## a-HfO2 (6.7 OH/nm²), inhibitor layer of pentanenitrile (bound by BuCN + H* → C5H10N*), 1.19 nm² periodic slab, molecular surface concentration 0.8 nm⁻²
r2SCAN+rVV10 results
remark: one patch of a glass that a learned potential made; this layer may not form
mean d(C-Hf) of the bonds to the surface: 2.70 angstrom
mean d(C-O) of the bonds to the surface: 1.29 angstrom
mean d(N-Hf) of the bonds to the surface: 2.28 angstrom
Bader charge of the largest adsorbed moiety of a molecule, averaged over the molecules: 0.55 e
shift in the slab cell's dipole moment on inhibitor coverage, relative to the uninhibited surface (positive end towards vacuum counted as positive): 0.23 e Å